{"compound": "GaPdMo", "space_group": "P6̄m2, no. 187", "method": "r²SCAN+SOC", "heat of formation [eV atom⁻¹]": -0.07}
{"compound": "Zn₃SrSi", "space_group": "I4mm, no. 107", "method": "MS-PBEl", "heat of formation [eV atom⁻¹]": -0.26}
{"compound": "CoMoVTi", "space_group": "F4̄3m, no. 216", "method": "RPA@r²SCAN", "heat of formation [eV atom⁻¹]": -0.17}
{"compound": "Mg2Zn3S4Se", "space_group": "Imm2", "method": "r²SCAN", "heat of formation [eV atom⁻¹]": -1.21}
{"compound": "Mg4ZnCdSe6", "space_group": "C2/m", "method": "GGA-PBEsol", "heat of formation [eV atom⁻¹]": -0.97}
{"compound": "Al₃CuIr₂Zr₃", "space_group": "P6̄2m, no. 189", "method": "HSE", "remark": "doubtful: it includes the strain energy of another functional's geometry", "heat of formation [eV atom⁻¹]": -0.87}
{"compound": "SrTiO3", "space_group": "R-3", "method": "r²SCAN", "heat of formation [eV atom⁻¹]": -3.33, "experimental value": "SrTiO3 (Pm-3m): formation enthalpy = -1672.4 kJ/mol (298 K)"}
{"compound": "Hg₄Br₃Cl₃I₂", "space_group": "Fmm2, no. 42", "method": "LDA", "heat of formation [eV atom⁻¹]": -0.72}
{"compound": "RbPN₂", "space_group": "Fd3̄m, no. 227", "method": "r²SCAN", "heat of formation [eV atom⁻¹]": -0.64}
{"compound": "chalcopyrite ZnSiP2", "space_group": "I-42d", "method": "r²SCAN", "heat of formation [eV atom⁻¹]": -0.40, "experimental value": "formation enthalpy = -123.9 kJ/mol"}
{"compound": "CaSr₃SiGeO₈", "space_group": "C2, no. 5", "method": "MACE-MPA-0 (machine-learned potential)", "heat of formation [eV atom⁻¹]": -2.91}
{"compound": "Hg₃CdSTe₃", "space_group": "Amm2, no. 38", "method": "GGA-PBEsol", "heat of formation [eV atom⁻¹]": -0.21}